First-principles data

## Cs2Cu3PuCl12 (C2/m)
r2SCAN+U+rVV10 results
nearest neighbours (Cu–Cl): 2.26 Å
nearest neighbours (Pu–Cl): 2.60 Å
nearest neighbours (Cs–Cl): 3.67 Å

## KVO3 (potassium metavanadate) (Pbcm)
r2SCAN results
nearest neighbours (V–O): 1.63 Å
nearest neighbours (K–O): 2.71 Å